1. AuAsTe (Pca2_1), freestanding sheet, 2-layer stack: r2SCAN+rVV10 E_vac − E_VBM 4.8 eV